{"compound": "CaAsH", "space_group": "P2_1/m, monoclinic", "system": "in the SrAsH lattice", "method": "r2SCAN meta-GGA", "wavenumber of the lowest-lying optical phonon at the Brillouin zone centre (negative if imaginary) [1/cm]": 73.25}
{"compound": "Pt2Cu5Ni", "space_group": "I4/mmm", "method": "PET-OMAD-S (machine-learned potential)", "wavenumber of the lowest-lying optical phonon at the Brillouin zone centre (negative if imaginary) [1/cm]": 65.02}
{"compound": "In4NPAs2", "space_group": "P-42m, tetragonal", "method": "PET-MAD-S 1.6 (machine-learned potential)", "wavenumber of the lowest-lying optical phonon at the Brillouin zone centre (negative if imaginary) [1/cm]": 62.27}
{"compound": "Na4BaAs2", "space_group": "R-3m", "method": "PET-OMat-S+D3(BJ) (machine-learned potential)", "wavenumber of the lowest-lying optical phonon at the Brillouin zone centre (negative if imaginary) [1/cm]": 66.33}